Relaxed structures from a DFT study of S on Te's site at the Zn core of the 30° Shockley partial in ZnTe (F-43m)

They can include metastable forms and reference structures, such as a clean host or a free molecule. Learned potentials proposed many of the starting structures, and made any amorphous part.

The defect in the dipole's cell (STe287Zn288), relaxed in r2SCAN:
576
Lattice="23.1802 -21.2111 1.0321 21.8721 21.2111 -1.1864 0 0 17.2967" pbc="T T T"
Zn 14.375 10.991 -0.454
Zn 29.391 11.076 -0.529
Te 14.401 13.662 -0.451
Te 29.391 13.696 -0.494
Te 16.928 6.588 -0.385
Zn 26.932 7.525 -0.411
Te 19.408 10.126 -0.381
Te 26.91 10.158 -0.432
Zn 21.905 11.018 -0.377
Te 21.915 13.666 -0.356
Zn 16.914 14.534 -0.373
Zn 24.416 14.566 -0.387
Zn 24.523 3.978 -0.26
Te 24.457 6.618 -0.346
Zn 19.422 7.472 -0.347
Te 24.451 17.208 -0.316
Zn 19.477 18.088 -0.279
Te 22.056 3.079 -0.234
Zn 22.243 0.438 -0.06
Zn 29.696 0.466 -0.086
Te 19.779 -0.452 -0.041
Te 27.257 -0.462 -0.05
Zn 14.737 0.345 0.006
Zn 19.91 -3.094 0.115
Zn 27.477 -3.112 0.141
Te 17.436 -3.979 0.174
Te 32.577 -3.918 0.232
Te 30.058 -7.495 0.292
Te 15.012 -7.511 0.351
Zn 32.567 -6.61 0.374
Zn 12.476 -3.076 0.355
Zn 10.017 -6.624 0.586
Te 10.001 -4.02 0.64
Zn 35.11 -3.158 0.634
Te 40.129 -4.016 0.718
Zn 5.085 -3.089 0.807
Te 35.352 -0.461 0.929
Te 42.799 -0.463 0.89
Te 5.173 -0.442 0.927
Zn 40.34 0.45 0.939
Zn 2.727 0.455 1.024
Te 40.543 3.093 1.168
Zn 5.515 3.969 1.278
Zn 35.691 4.1 1.318
Te 35.678 6.709 1.398
Zn 33.173 0.734 1.542
Zn 8.104 7.461 1.488
Te 10.687 2.975 1.568
Te 33.182 3.291 1.597
Zn 30.656 7.59 1.609
Te 30.652 10.206 1.617
Zn 13.169 3.904 1.722
Te 13.146 6.58 1.674
Te 28.201 6.637 1.743
Te 15.642 10.122 1.72
Zn 25.654 11.041 1.738
Zn 28.152 14.586 1.684
Zn 28.241 4.004 1.816
Te 20.701 6.607 1.825
Zn 15.648 7.456 1.761
Zn 23.187 7.498 1.813
Te 23.163 10.142 1.784
Zn 18.144 11.002 1.775
Te 18.163 13.66 1.79
Te 25.657 13.679 1.764
Zn 20.67 14.548 1.81
Te 18.289 3.073 1.886
Te 25.794 3.08 1.91
Zn 20.769 3.958 1.911
Te 20.71 17.199 1.876
Zn 23.223 18.104 1.857
Zn 11.169 0.302 1.983
Te 23.522 -0.455 2.116
Te 30.98 -0.446 2.127
Zn 18.507 0.43 2.107
Zn 25.984 0.443 2.095
Te 16.058 -0.467 2.175
Te 26.15 -18.106 2.281
Zn 21.181 -17.212 2.303
Te 21.194 -3.976 2.282
Te 28.745 -3.977 2.347
Zn 16.175 -3.102 2.342
Zn 23.681 -3.101 2.267
Te 21.249 -14.567 2.386
Te 28.752 -14.58 2.407
Zn 23.759 -13.683 2.372
Te 23.777 -11.031 2.398
Zn 26.283 -10.161 2.421
Zn 18.787 -10.135 2.431
Te 18.758 -7.499 2.412
Te 26.274 -7.502 2.388
Zn 21.247 -6.62 2.367
Zn 28.779 -6.647 2.441
Zn 31.248 -3.122 2.368
Zn 16.31 -13.643 2.471
Te 31.298 -11.072 2.512
Te 16.293 -11.017 2.508
Zn 13.76 -6.641 2.529
Te 13.722 -4.025 2.484
Zn 33.804 -10.195 2.614
Te 33.816 -7.508 2.562
Zn 11.282 -10.138 2.675
Te 11.27 -7.522 2.72
Zn 36.335 -6.675 2.742
Te 36.381 -4.001 2.803
Zn 8.804 -3.099 2.846
Te 6.299 -3.997 2.945
Zn 38.918 -3.133 2.899
Te 8.858 -0.475 3.083
Te 39.084 -0.468 3.092
Zn 6.434 0.477 3.084
Zn 36.659 0.508 3.109
Zn 44.059 0.451 3.067
Te 1.465 -0.452 3.17
Zn 39.352 4.017 3.346
Te 6.774 3.106 3.445
Te 36.846 3.127 3.456
Zn 9.364 3.917 3.643
Zn 34.431 7.586 3.583
Te 9.35 6.588 3.675
Zn 31.89 4.133 3.78
Te 31.928 6.736 3.755
Zn 11.869 7.438 3.821
Te 11.875 10.123 3.767
Zn 29.392 11.075 3.794
Te 29.39 13.697 3.831
Te 14.507 3.056 3.943
Te 16.93 6.598 3.942
Zn 26.935 7.519 3.911
Te 19.405 10.133 3.943
Te 26.911 10.155 3.89
Zn 14.382 10.991 3.876
Zn 21.903 11.021 3.947
Te 14.407 13.661 3.88
Zn 24.414 14.568 3.936
Te 29.498 3.117 3.995
Zn 16.994 3.942 4.028
Te 24.459 6.616 3.976
Zn 19.424 7.48 3.979
Te 21.913 13.669 3.968
Zn 16.919 14.532 3.956
Te 24.444 17.21 4.006
Te 22.059 3.077 4.088
Zn 24.526 3.975 4.063
Zn 19.492 18.089 4.054
Te 12.355 -0.495 4.312
Te 19.791 -0.454 4.281
Te 27.255 -0.457 4.285
Zn 14.789 0.428 4.324
Zn 22.254 0.436 4.264
Zn 29.685 0.499 4.268
Zn 24.921 -17.219 4.45
Zn 19.925 -3.096 4.439
Te 22.398 -18.112 4.456
Te 24.995 -14.566 4.531
Te 22.508 -7.5 4.534
Zn 25.004 -6.631 4.54
Te 17.451 -3.985 4.502
Te 24.954 -3.977 4.455
Zn 27.446 -3.108 4.486
Te 17.521 -14.558 4.619
Zn 20.024 -13.671 4.557
Zn 27.517 -13.7 4.571
Te 20.028 -11.028 4.588
Te 27.538 -11.037 4.59
Zn 22.527 -10.148 4.56
Te 30.057 -7.508 4.621
Zn 17.5 -6.62 4.579
Te 32.573 -3.916 4.613
Zn 12.457 -3.103 4.636
Zn 30.055 -10.187 4.669
Zn 15.043 -10.141 4.685
Te 15.019 -7.518 4.68
Zn 32.56 -6.613 4.703
Te 12.542 -11.008 4.818
Zn 10.021 -6.641 4.905
Te 10.003 -4.03 4.978
Zn 35.112 -3.142 4.964
Te 40.151 -4.019 5.06
Zn 5.081 -3.091 5.125
Te 35.36 -0.45 5.249
Te 42.809 -0.463 5.221
Te 5.177 -0.444 5.236
Zn 2.73 0.456 5.341
Zn 40.354 0.453 5.271
Zn 10.043 0.302 5.407
Te 40.546 3.097 5.495
Zn 5.529 3.964 5.619
Zn 35.693 4.105 5.649
Te 35.68 6.713 5.724
Te 10.585 2.967 5.812
Zn 8.113 7.443 5.847
Zn 33.179 0.735 5.877
Te 33.185 3.293 5.924
Zn 30.657 7.591 5.934
Te 30.654 10.208 5.941
Te 13.121 6.529 6.008
Te 15.633 10.105 6.05
Zn 28.143 14.58 6.009
Zn 13.133 3.822 6.06
Te 20.704 6.607 6.147
Te 28.2 6.643 6.073
Zn 15.623 7.432 6.089
Zn 23.189 7.496 6.135
Te 23.162 10.14 6.105
Zn 18.137 10.993 6.103
Zn 25.652 11.036 6.059
Te 18.16 13.654 6.121
Te 25.651 13.673 6.086
Zn 20.667 14.546 6.137
Te 18.297 3.072 6.213
Te 25.793 3.082 6.239
Zn 20.775 3.959 6.234
Zn 28.238 4.011 6.156
Te 20.709 17.198 6.213
Zn 23.225 18.103 6.188
Te 23.525 -0.454 6.448
Zn 18.512 0.429 6.421
Zn 25.987 0.445 6.431
Te 16.062 -0.461 6.488
Te 30.987 -0.446 6.465
Te 26.157 -18.107 6.605
Zn 21.183 -17.211 6.629
Te 21.197 -3.975 6.615
Zn 16.163 -3.101 6.649
Zn 23.684 -3.099 6.61
Te 21.25 -14.566 6.71
Te 28.757 -14.584 6.739
Zn 23.759 -13.681 6.696
Te 23.776 -11.029 6.722
Zn 26.282 -10.158 6.744
Te 18.76 -7.498 6.74
Te 26.274 -7.5 6.712
Zn 21.249 -6.619 6.694
Te 28.747 -3.975 6.68
Zn 16.313 -13.643 6.798
Te 31.3 -11.082 6.849
Te 16.295 -11.017 6.836
Zn 18.789 -10.134 6.758
Zn 13.757 -6.624 6.843
Zn 28.779 -6.645 6.767
Te 13.707 -4.008 6.799
Zn 31.251 -3.124 6.753
Zn 33.801 -10.192 6.944
Te 33.815 -7.507 6.891
Zn 11.283 -10.134 7
Te 11.27 -7.517 7.048
Zn 36.334 -6.673 7.068
Te 36.381 -3.999 7.131
Zn 8.764 -3.062 7.148
Zn 38.917 -3.131 7.227
Te 6.281 -4.008 7.267
Te 39.085 -0.467 7.415
Zn 6.472 0.39 7.405
Zn 44.068 0.45 7.396
Zn 36.662 0.51 7.435
Te 1.476 -0.451 7.495
Te 8.867 -0.509 7.542
Zn 39.354 4.017 7.674
Te 6.759 3.056 7.782
Te 36.848 3.129 7.784
Zn 34.431 7.584 7.91
Zn 9.351 3.788 7.989
Te 9.36 6.512 8.018
Zn 31.888 4.132 8.106
Te 31.927 6.734 8.08
Zn 11.855 7.44 8.145
Te 11.863 10.132 8.103
Zn 29.391 11.076 8.117
Zn 26.931 7.527 8.237
Te 26.91 10.16 8.215
Zn 14.376 10.989 8.201
Te 14.4 13.66 8.207
Te 29.391 13.697 8.153
Te 14.493 3.014 8.27
Te 29.503 3.102 8.327
Zn 16.969 3.927 8.343
Te 16.928 6.587 8.262
Te 24.457 6.619 8.301
Zn 19.422 7.472 8.299
Te 19.408 10.126 8.266
Zn 21.905 11.018 8.27
Te 21.916 13.666 8.292
Zn 16.913 14.534 8.283
Zn 24.416 14.565 8.26
Te 24.45 17.208 8.333
Te 22.056 3.079 8.413
Zn 24.522 3.978 8.389
Zn 19.473 18.088 8.386
Te 12.339 -0.547 8.506
Te 19.779 -0.452 8.606
Te 27.269 -0.459 8.62
Zn 22.243 0.438 8.588
Zn 29.708 0.477 8.62
Zn 14.737 0.345 8.652
Te 22.399 -18.112 8.781
Zn 24.922 -17.218 8.771
Te 17.436 -3.979 8.821
Te 24.978 -3.973 8.791
Zn 19.91 -3.094 8.762
Zn 27.481 -3.108 8.835
Te 17.524 -14.558 8.945
Te 24.994 -14.564 8.854
Zn 20.026 -13.67 8.883
Zn 27.512 -13.693 8.893
Te 20.032 -11.027 8.914
Te 27.537 -11.031 8.912
Zn 22.532 -10.146 8.886
Te 22.513 -7.498 8.86
Te 30.057 -7.494 8.948
Zn 17.494 -6.614 8.903
Zn 25.01 -6.626 8.867
Zn 30.05 -10.167 8.987
Zn 15.04 -10.135 9.008
Te 15.013 -7.511 9
Zn 32.567 -6.613 9.033
Te 32.576 -3.921 9.004
Zn 12.475 -3.076 9.001
Te 12.542 -11.009 9.142
Zn 10.017 -6.624 9.234
Te 10.001 -4.02 9.287
Zn 35.113 -3.146 9.29
Te 40.123 -4.017 9.403
Zn 5.084 -3.089 9.455
Te 42.804 -0.463 9.546
Te 35.354 -0.453 9.564
Te 5.173 -0.441 9.577
Zn 40.346 0.45 9.598
Zn 2.727 0.458 9.675
Te 40.545 3.094 9.822
Zn 5.516 3.973 9.927
Zn 35.691 4.096 9.979
Te 35.678 6.707 10.05
Zn 8.107 7.468 10.138
Zn 33.175 0.728 10.216
Te 10.688 2.976 10.217
Te 33.182 3.287 10.248
Te 13.15 6.578 10.327
Zn 30.655 7.593 10.256
Te 30.652 10.209 10.265
Zn 28.153 14.587 10.331
Zn 13.171 3.902 10.373
Te 28.197 6.647 10.394
Zn 15.651 7.455 10.41
Te 15.645 10.12 10.371
Te 23.164 10.142 10.43
Zn 18.148 10.999 10.424
Zn 25.654 11.042 10.385
Te 18.166 13.657 10.441
Te 25.658 13.68 10.411
Te 18.289 3.072 10.533
Zn 28.233 4.017 10.472
Te 20.701 6.607 10.472
Zn 23.187 7.498 10.46
Zn 20.672 14.546 10.46
Te 20.714 17.197 10.531
Zn 23.226 18.105 10.508
Zn 11.17 0.302 10.631
Te 25.79 3.085 10.561
Zn 20.768 3.958 10.557
Te 16.056 -0.469 10.821
Te 23.517 -0.452 10.766
Te 31.019 -0.506 10.821
Zn 18.505 0.43 10.753
Zn 25.979 0.447 10.752
Te 26.151 -18.103 10.93
Te 21.188 -3.976 10.933
Zn 23.671 -3.098 10.924
Zn 21.183 -17.211 10.955
Te 21.252 -14.565 11.036
Zn 23.762 -13.679 11.022
Te 23.782 -11.027 11.048
Te 26.28 -7.496 11.039
Zn 21.246 -6.619 11.016
Te 28.806 -3.968 11.036
Zn 16.173 -3.103 10.989
Te 28.754 -14.574 11.056
Zn 16.31 -13.644 11.121
Zn 26.288 -10.154 11.071
Zn 18.787 -10.136 11.08
Te 18.757 -7.499 11.061
Zn 28.782 -6.633 11.101
Te 13.72 -4.025 11.131
Te 31.299 -11.061 11.162
Te 16.292 -11.018 11.158
Te 33.795 -7.458 11.248
Zn 13.759 -6.641 11.177
Zn 33.793 -10.161 11.283
Zn 11.282 -10.137 11.323
Zn 31.368 -3.218 11.254
Te 11.269 -7.522 11.368
Zn 36.326 -6.671 11.391
Te 36.316 -3.999 11.487
Zn 8.806 -3.098 11.493
Te 6.301 -3.996 11.592
Zn 38.875 -3.131 11.575
Te 8.858 -0.474 11.731
Te 39.069 -0.469 11.743
Zn 6.436 0.48 11.732
Zn 44.062 0.453 11.72
Te 1.467 -0.451 11.821
Zn 36.633 0.482 11.772
Zn 39.345 4.01 11.999
Te 6.775 3.109 12.093
Te 36.839 3.108 12.114
Zn 34.429 7.586 12.232
Zn 9.366 3.92 12.291
Te 9.352 6.593 12.323
Zn 31.884 4.138 12.424
Te 31.925 6.739 12.402
Te 11.877 10.132 12.415
Zn 29.392 11.077 12.442
Zn 11.87 7.444 12.469
Te 26.91 10.16 12.54
Zn 14.385 10.996 12.524
Te 14.403 13.664 12.529
Te 29.39 13.698 12.479
Te 14.509 3.053 12.591
Te 29.496 3.113 12.639
Te 16.933 6.596 12.59
Te 24.456 6.62 12.625
Zn 19.427 7.477 12.627
Zn 26.931 7.526 12.561
Te 19.41 10.13 12.591
Zn 21.907 11.019 12.595
Te 21.917 13.667 12.616
Zn 16.917 14.527 12.604
Zn 24.417 14.567 12.584
Te 22.054 3.08 12.736
Zn 16.996 3.94 12.677
Zn 24.521 3.979 12.712
Te 24.451 17.21 12.653
Zn 19.487 18.09 12.702
Te 19.785 -0.454 12.928
Te 27.255 -0.458 12.931
Zn 22.246 0.439 12.911
Zn 29.69 0.494 12.902
Te 12.356 -0.495 12.96
Zn 14.79 0.425 12.972
Te 22.402 -18.109 13.107
Zn 24.926 -17.211 13.099
Te 24.954 -3.976 13.102
Zn 19.916 -3.096 13.087
Zn 27.447 -3.114 13.136
Te 25.004 -14.557 13.18
Zn 20.021 -13.673 13.206
Zn 27.526 -13.683 13.22
Te 20.028 -11.029 13.237
Te 27.557 -11.015 13.238
Zn 22.528 -10.148 13.208
Te 22.508 -7.5 13.183
Zn 17.498 -6.62 13.227
Zn 25.004 -6.628 13.188
Te 17.445 -3.987 13.15
Te 17.519 -14.564 13.269
Zn 15.041 -10.142 13.334
Zn 30.077 -10.15 13.318
Te 15.017 -7.519 13.329
Te 30.095 -7.455 13.27
S 32.567 -3.939 13.289
Zn 12.458 -3.104 13.284
Zn 32.559 -6.398 13.35
Te 12.541 -11.008 13.466
Zn 10.021 -6.641 13.553
Te 10.003 -4.03 13.626
Zn 34.881 -3.229 13.591
Te 40.143 -4.023 13.708
Zn 5.086 -3.09 13.773
Te 35.293 -0.51 13.879
Te 42.801 -0.463 13.869
Te 5.18 -0.443 13.884
Zn 40.342 0.449 13.92
Zn 2.733 0.459 13.989
Zn 10.043 0.302 14.055
Te 40.545 3.092 14.144
Zn 5.532 3.969 14.266
Zn 35.689 4.104 14.296
Te 35.678 6.711 14.372
Zn 33.156 0.752 14.492
Te 10.586 2.967 14.459
Zn 8.116 7.451 14.494
Te 33.178 3.302 14.569
Zn 30.655 7.593 14.581
Te 30.653 10.209 14.59
Zn 13.134 3.819 14.706
Te 13.125 6.526 14.651
Te 28.198 6.645 14.719
Zn 15.625 7.431 14.736
Te 15.636 10.104 14.695
Zn 18.14 10.99 14.75
Zn 25.652 11.038 14.71
Te 25.652 13.674 14.736
Zn 28.144 14.58 14.658
Zn 28.234 4.014 14.794
Te 20.704 6.607 14.797
Zn 23.189 7.497 14.786
Te 23.163 10.14 14.756
Te 18.164 13.651 14.765
Zn 20.671 14.544 14.783
Zn 23.23 18.104 14.832
Te 18.297 3.072 14.863
Te 25.789 3.085 14.884
Zn 20.774 3.959 14.884
Te 20.717 17.196 14.853
Te 16.061 -0.462 15.138
Te 23.516 -0.453 15.092
Te 30.999 -0.495 15.069
Zn 18.511 0.429 15.071
Zn 25.977 0.447 15.067
Zn 31.351 -3.196 15.19
Zn 23.672 -3.098 15.249
Te 26.161 -18.103 15.253
Zn 21.181 -17.211 15.277
Zn 23.76 -13.68 15.343
Zn 21.246 -6.619 15.341
Te 21.189 -3.976 15.261
Te 28.798 -3.971 15.293
Zn 16.161 -3.101 15.299
Te 21.25 -14.566 15.358
Te 28.76 -14.578 15.387
Zn 16.31 -13.644 15.445
Te 23.78 -11.028 15.369
Zn 26.286 -10.155 15.391
Zn 18.788 -10.136 15.405
Te 18.758 -7.499 15.388
Te 26.278 -7.497 15.358
Zn 28.778 -6.636 15.406
Te 13.706 -4.009 15.448
Te 31.303 -11.071 15.495
Te 16.293 -11.019 15.484
Te 33.8 -7.46 15.504
Zn 13.756 -6.624 15.492
Zn 33.794 -10.16 15.573
Zn 11.281 -10.133 15.647
Te 11.269 -7.517 15.696
Zn 36.326 -6.663 15.716
Te 36.324 -3.992 15.735
Zn 8.765 -3.062 15.797
Te 6.283 -4.008 15.916
Zn 38.881 -3.131 15.852
Zn 44.067 0.45 16.041
Te 1.476 -0.451 16.141
Te 39.058 -0.469 16.056
Zn 6.474 0.391 16.053
Zn 36.62 0.482 16.066
Te 8.868 -0.509 16.191
Zn 39.343 4.009 16.318
Te 6.76 3.056 16.429
Te 36.837 3.109 16.425
Zn 9.351 3.788 16.635
Zn 34.428 7.586 16.556
Te 9.36 6.512 16.663
Te 31.925 6.736 16.727
Te 11.865 10.13 16.723
Zn 31.883 4.133 16.753
Zn 11.856 7.438 16.781
Te 14.493 3.014 16.919
Te 29.502 3.093 16.954
Zn 16.969 3.927 16.992
Te 12.34 -0.548 17.156
Te 22.4 -18.112 17.428
Zn 24.922 -17.218 17.418
Te 24.974 -3.976 17.417
Te 24.994 -14.564 17.502
Zn 20.022 -13.673 17.53
Zn 27.512 -13.693 17.541
Zn 22.53 -10.149 17.532
Te 22.511 -7.5 17.506
Zn 25.007 -6.629 17.511
Te 17.519 -14.564 17.592
Te 20.03 -11.03 17.56
Te 27.537 -11.031 17.561
Zn 30.05 -10.168 17.637
Zn 17.494 -6.614 17.551
Zn 15.04 -10.135 17.655
Te 12.541 -11.008 17.789
